Simulation summary

Y7Rh3 (P63mc) by r2SCAN -> formation energy -0.6 eV per atom